Simulation summary

SiO2(101) (α-cristobalite, single SiOH: 4.9 nm⁻²), O atom (in a molecule with no bond to the surface; bonded to B and C; accepting an H bond from O; one of 3 alike) of intact adsorbed B(OMe)3, surface concentration Γ = 0.61 nm⁻²
functional: r2SCAN+rVV10
bond length d(O-B): 1.37 Å
bond length d(O-C): 1.44 Å
d(H···A) of the H-bond accepted from O: 1.85 Å
height h above the top non-H atom of the adsorbate-free slab: 1.6 Å